DFT results

Mn2Ni3Ga (P-3m1) by r²SCAN => net spin moment 1.61 Bohr magnetons per atom
Ga3InN4 (Pmc2_1, no. 26) by r²SCAN => mean atomic volume 12.3 A^3/atom
H4LiNa2Rh (Cmcm, no. 63) by the RPA on a reaction (on r²SCAN's orbitals) => energy required to liberate one H2 molecule at the RPA level 1.11 eV per molecule
F8TaY (P2_1/c, no. 14) by r²SCAN+rVV10 => theoretical density 5.54 g/cm3, decomposition energy (negative if stable) -13 meV/atom, crystal binding energy relative to isolated atoms 5.90 eV per atom